Calculated properties

When KLaZr2O6 (P4/mmm) is calculated with PBEsol (remark: without LO-TO splitting), the highest phonon wavenumber at q = 0 (without LO–TO splitting) is 757 cm-1. We ran SevenNet-l3i5 (machine-learned potential) on ScCu₂Co (P4/mmm) (remark: without LO-TO splitting) and found that its highest phonon wavenumber at q = 0 (without LO–TO splitting) is 257 cm-1. We ran SevenNet-0+D3(BJ) (machine-learned potential) on HfGeO₄ (Cmmm) (remark: without LO-TO splitting) and found that its highest phonon wavenumber at q = 0 (without LO–TO splitting) is 785 cm-1. We ran rVV10 on Ca₂MnO₃Br (P4/nmm) (remark: not the ground state; without LO-TO splitting) and found that its highest phonon wavenumber at q = 0 (without LO–TO splitting) is 587 cm-1. When Ga₂AlAs₃ (C222) is calculated with GAM (remark: without LO-TO splitting), the highest phonon wavenumber at q = 0 (without LO–TO splitting) is 334 cm-1. We ran PET-MAD-S 1.6 (machine-learned potential) on In₅GaP₆ (C2/m) (remark: without LO-TO splitting) and found that its highest phonon wavenumber at q = 0 (without LO–TO splitting) is 339 cm-1. We ran r2SCAN on MnPtCu₂ (P4/mmm) (remark: without LO-TO splitting) and found that its highest phonon wavenumber at q = 0 (without LO–TO splitting) is 242 cm-1. We ran PET-OMat-S (machine-learned potential) on Y₃AlN (Pm-3m) (remark: without LO-TO splitting) and found that its highest phonon wavenumber at q = 0 (without LO–TO splitting) is 418 cm-1.